DFT results

adsorbate-free Cu(111) surface, ordered monolayer of the thiol C12H10S (R-SH → RS* + ½ H2, R = biphenyl-4-yl), 4.55 molecules per nm², 2 per cell | BEEF-vdW on rev-vdW-DF2 geometries (remark: not checked against measurements; without the metal adatoms that real thiolates bind) | per-molecule reaction energy ΔE_r (from the uncoated surface and gaseous reactant, ΔE_r < 0 favorable): -1.11 eV